{"formula": "CuGa2O2(PO4)", "sg": "C2/m", "case": "(13-1) surface", "xc": "r2SCAN", "surface energy [J/m2]": 0.66}
{"formula": "Ca2 S1 Se1", "sg": "R-3m, #166", "xc": "r2SCAN+rVV10", "density [g/cm³]": 3.25, "cohesive energy [eV/atom]": 4.92}
{"formula": "As1 In3 P2", "sg": "Cc, #9", "xc": "G0W0 with spin-orbit coupling", "calculated band gap [eV]": 0.99}
{"formula": "SrUO4 (strontium monouranate)", "sg": "Cmmm, #65", "xc": "r2SCAN", "magnetic moment [μB/atom]": 0.00}
{"formula": "SrZnO2 (strontium zincate)", "sg": "P3121, #152", "xc": "r2SCAN", "bulk modulus [GPa]": 102}
{"formula": "Ca1 Mn2 P2", "sg": "P-3m1, #164", "xc": "r2SCAN", "shear modulus [GPa]": 47, "Young's modulus [GPa]": 113}
{"formula": "RbTl3Cr2V2Cl10F2", "sg": "P1", "xc": "HSE06", "calculated least direct gap [eV]": 2.95, "calculated band gap with spin-orbit coupling [eV]": 2.94}
{"formula": "K3 S4 Ta1", "sg": "Pnma, #62", "case": "H interstitial", "xc": "the study of a defect in HSE06 (on r2SCAN+rVV10's structures)", "interstitial hydrogen's donor level below the conduction-band bottom, by HSE06 [eV]": 1.47, "defect's acceptor level by HSE06, above the valence-band top [eV]": 2.25, "defect's deepest level by HSE06, from the nearer band edge [eV]": 1.47}
{"formula": "Co3 Cu1 Ga4", "sg": "Im-3m, #229", "xc": "r2SCAN+rVV10", "volume [Å³/atom]": 11.9}
{"formula": "La3N4H3", "sg": "R3m", "xc": "r2SCAN", "density [g/cm³]": 5.40, "energy above competing phases [meV/atom]": 20, "cohesive energy [eV/atom]": 4.83}
{"formula": "Ba12 O19 V4", "sg": "C2/m, #12", "xc": "r2SCAN", "shear modulus [GPa]": 36, "Young's modulus [GPa]": 92}
{"formula": "Ba2 Cu4 P5 Ru2", "sg": "I4/mmm, #139", "case": "(001) surface plane", "xc": "r2SCAN", "surface energy [J/m2]": 0.76}
{"formula": "Ca4 S1 Se4 Sn1", "sg": "C2/m, #12", "xc": "r2SCAN", "shear modulus [GPa]": 34, "Young's modulus [GPa]": 85}
{"formula": "Ti2Co3Si", "sg": "P63/mmc", "case": "(0001) surface", "xc": "r2SCAN", "surface energy [J/m2]": 2.39}
{"formula": "Cs2 Mg2 Se1 Si1", "sg": "Pmma, #51", "xc": "r2SCAN+rVV10", "magnetic moment [μB/atom]": 0.00}
{"formula": "S38 Ta7 V12 W1", "sg": "P3, #143", "xc": "r2SCAN", "formation energy [eV/atom]": -1.11}
{"formula": "SrNiO3 (strontium nickelate)", "sg": "P-3c1, #165", "xc": "r2SCAN+U", "formation energy [eV/atom]": -1.87}
{"formula": "Ag2 Re2 Ta1 Ti2", "sg": "I4/mmm, #139", "xc": "r2SCAN", "density [g/cm³]": 12.77, "cohesive energy [eV/atom]": 5.75, "states at Fermi level [per eV per atom]": 0.308}
{"formula": "C4 Cr4 La1", "sg": "I4/m, #87", "xc": "r2SCAN", "shear modulus [GPa]": 93, "Young's modulus [GPa]": 238}
{"formula": "O4 Ti1 V1", "sg": "P42/m, #84", "xc": "HSE06", "calculated least direct gap [eV]": 1.75}
{"formula": "Ce3 O8 Zr1", "sg": "Pm-3m, #221", "xc": "r2SCAN", "density [g/cm³]": 6.93, "energy above competing phases [meV/atom]": 48, "cohesive energy [eV/atom]": 7.04}
{"formula": "Cu2 Ga1 O4 Sc1", "sg": "P2/m, #10", "xc": "HSE06", "formation energy [eV/atom]": -1.95}
{"formula": "B1 H1 Si1 Sr1", "sg": "P3m1, #156", "xc": "r2SCAN", "formation energy [eV/atom]": -0.29}
{"formula": "Hf1 Nb3 Se2", "sg": "P21/m, #11", "xc": "r2SCAN+rVV10", "volume [Å³/atom]": 19.3}